Calculations on monoclinic Y6PtTe3S2 (C2/m, #12) with HSEsol yield a density of states within about 0.4 eV of the Fermi level of 0.335 states/eV per atom.
With hybrid DFT (HSE06), we obtain for a neutral Ni-on-Si antisite defect (8-fold site) in tetragonal Co4NiSi5 (P4/m, #83) (30-atom cell) a density of states within about 0.4 eV of the Fermi level of 0.158 states/eV per atom, a spin polarisation near the Fermi level of 20.82 %, a net spin moment of the cell of 12.04 μB and a largest spin moment on one atom of 1.182 μB.